First-principles data

| formula | system | theory | result |
|---|---|---|---|
| isolated neutral Na–Mn diatomic system | lowest-energy electronic state found | scalar-relativistic r²SCAN | highest occupied orbital energy (0.15 Å apart) -5.42 eV; highest occupied orbital energy (0.2 Å apart) -5.30 eV; highest occupied orbital energy (0.25 Å apart) -5.58 eV; highest occupied orbital energy (0.3 Å apart) -5.49 eV; highest occupied orbital energy (0.35 Å apart) -5.21 eV; highest occupied orbital energy (0.4 Å apart) -5.49 eV |
| isolated neutral Te–Ta diatomic system | lowest-energy electronic state found | scalar-relativistic r²SCAN | highest occupied orbital energy (0.9 Å apart) -4.41 eV; highest occupied orbital energy (1 Å apart) -4.48 eV; highest occupied orbital energy (1.1 Å apart) -4.59 eV; highest occupied orbital energy (1.2 Å apart) -4.52 eV; highest occupied orbital energy (1.3 Å apart) -4.27 eV; highest occupied orbital energy (1.4 Å apart) -3.83 eV |
| isolated neutral Ga–Sb diatomic system | lowest-energy electronic state found | scalar-relativistic r²SCAN | highest occupied orbital energy (2.2 Å apart) -5.15 eV; highest occupied orbital energy (2.4 Å apart) -4.86 eV |
| isolated neutral Co–Zn diatomic system | lowest-energy electronic state found | scalar-relativistic r²SCAN | highest occupied orbital energy (2 Å apart) -4.33 eV; highest occupied orbital energy (2.2 Å apart) -4.17 eV |
| isolated neutral Ca–W diatomic system | lowest-energy electronic state found | scalar-relativistic r²SCAN | highest occupied orbital energy (1.3 Å apart) -3.59 eV; highest occupied orbital energy (1.4 Å apart) -3.67 eV; highest occupied orbital energy (1.5 Å apart) -3.52 eV; highest occupied orbital energy (1.6 Å apart) -3.46 eV; highest occupied orbital energy (1.8 Å apart) -3.16 eV; highest occupied orbital energy (2 Å apart) -3.28 eV |
| isolated neutral Li–In diatomic system | lowest-energy electronic state found | scalar-relativistic r²SCAN | highest occupied orbital energy (0.1 Å apart) -5.87 eV; highest occupied orbital energy (0.125 Å apart) -5.93 eV; highest occupied orbital energy (0.15 Å apart) -5.94 eV; highest occupied orbital energy (0.2 Å apart) -6.08 eV; highest occupied orbital energy (0.25 Å apart) -5.95 eV; highest occupied orbital energy (0.3 Å apart) -5.68 eV |
| isolated neutral Mo–La diatomic system | lowest-energy electronic state found | scalar-relativistic r²SCAN | highest occupied orbital energy (0.35 Å apart) -1.40 eV; highest occupied orbital energy (0.4 Å apart) -3.41 eV; highest occupied orbital energy (0.45 Å apart) -3.94 eV; highest occupied orbital energy (0.5 Å apart) -5.22 eV; highest occupied orbital energy (0.6 Å apart) -4.71 eV; highest occupied orbital energy (0.7 Å apart) -3.13 eV |
| isolated neutral Be–Mn diatomic system | lowest-energy electronic state found | scalar-relativistic r²SCAN | highest occupied orbital energy (0.8 Å apart) -2.15 eV; highest occupied orbital energy (0.9 Å apart) -3.93 eV; highest occupied orbital energy (1 Å apart) -4.58 eV; highest occupied orbital energy (1.1 Å apart) -5.16 eV; highest occupied orbital energy (1.2 Å apart) -5.49 eV; highest occupied orbital energy (1.3 Å apart) -5.33 eV |
| an isolated pair of neutral P and Ar atoms | lowest electronic state found | scalar-relativistic r²SCAN | highest occupied orbital energy (2.8 Å apart) -5.98 eV; highest occupied orbital energy (3 Å apart) -6.26 eV; highest occupied orbital energy (3.25 Å apart) -6.46 eV; highest occupied orbital energy (3.5 Å apart) -6.58 eV |
| isolated neutral V–I diatomic system | lowest-energy electronic state found | scalar-relativistic r²SCAN | highest occupied orbital energy (1.3 Å apart) -4.35 eV; highest occupied orbital energy (1.4 Å apart) -4.15 eV; highest occupied orbital energy (1.5 Å apart) -3.83 eV; highest occupied orbital energy (1.6 Å apart) -3.62 eV; highest occupied orbital energy (1.8 Å apart) -3.61 eV; highest occupied orbital energy (2 Å apart) -3.83 eV |
| isolated neutral Cr–Ga diatomic system | lowest-energy electronic state found | scalar-relativistic r²SCAN | highest occupied orbital energy (2 Å apart) -3.55 eV; highest occupied orbital energy (2.2 Å apart) -3.36 eV; highest occupied orbital energy (2.4 Å apart) -3.62 eV |
| isolated neutral Fe–Re diatomic system | lowest-energy electronic state found | scalar-relativistic r²SCAN | highest occupied orbital energy (0.3 Å apart) -5.59 eV; highest occupied orbital energy (0.35 Å apart) -7.28 eV; highest occupied orbital energy (0.4 Å apart) -4.89 eV; highest occupied orbital energy (0.45 Å apart) -4.56 eV; highest occupied orbital energy (0.5 Å apart) -4.18 eV; highest occupied orbital energy (0.6 Å apart) -3.73 eV |
| isolated neutral C–Ir diatomic system | lowest-energy electronic state found | scalar-relativistic r²SCAN | highest occupied orbital energy (0.5 Å apart) -3.38 eV; highest occupied orbital energy (0.6 Å apart) -3.18 eV; highest occupied orbital energy (0.7 Å apart) -4.23 eV; highest occupied orbital energy (0.8 Å apart) -4.22 eV; highest occupied orbital energy (0.9 Å apart) -4.39 eV; highest occupied orbital energy (1 Å apart) -4.67 eV |
| isolated neutral Rh–Ag diatomic system | lowest-energy electronic state found | scalar-relativistic r²SCAN | highest occupied orbital energy (1.4 Å apart) -3.80 eV; highest occupied orbital energy (1.5 Å apart) -4.09 eV; highest occupied orbital energy (1.6 Å apart) -4.38 eV; highest occupied orbital energy (1.8 Å apart) -4.63 eV; highest occupied orbital energy (2 Å apart) -4.86 eV; highest occupied orbital energy (2.2 Å apart) -4.99 eV |
| isolated neutral Kr–Pd diatomic system | lowest-energy electronic state found | scalar-relativistic r²SCAN | highest occupied orbital energy (0.3 Å apart) -1.52 eV; highest occupied orbital energy (0.35 Å apart) -2.24 eV; highest occupied orbital energy (0.4 Å apart) -1.69 eV; highest occupied orbital energy (0.45 Å apart) -2.91 eV; highest occupied orbital energy (0.5 Å apart) -3.08 eV; highest occupied orbital energy (0.6 Å apart) -3.19 eV |
| an isolated pair of neutral Li and Ne atoms | lowest electronic state found | scalar-relativistic r²SCAN | highest occupied orbital energy (1.2 Å apart) -2.90 eV; highest occupied orbital energy (1.3 Å apart) -2.89 eV; highest occupied orbital energy (1.4 Å apart) -2.88 eV; highest occupied orbital energy (1.5 Å apart) -2.88 eV; highest occupied orbital energy (1.6 Å apart) -2.89 eV; highest occupied orbital energy (1.8 Å apart) -2.92 eV |